r2SCAN+rVV10 predicts that a shorted capacitor of (0001)-oriented wurtzite-type AlN with (001)-oriented, NiO₂-terminated LaNiO₃ electrodes (8 cation planes thick, cubic perovskite LaNiO3 strained to fit the film, single domain, at the interface that the polarization points away from) (remark: not checked against measurements; an electrode reconstructed; an interface reacted) has an areal density of N-N bonds of 2.4 per nm², a shortest length of N-N bonds of 1.11 Å and a mean length of N-N bonds of 1.11 Å.
r2SCAN+rVV10 predicts that (0001)-oriented wurtzite Al₀.₆₇Sc₀.₃₃N between shorted (111)-oriented platinum electrodes (8 cation planes thick, ordered alloy with zigzag chains of the rarer cation, fcc Pt strained to fit the film, abrupt single-domain model, with 1/3 N added for each outermost cation at its top interface, polarized away from the top interface, at the interface that the polarization points away from) (remark: not checked against measurements) has an areal density of N-N bonds of 3.6 per nm², a shortest length of N-N bonds of 1.36 Å and a mean length of N-N bonds of 1.36 Å.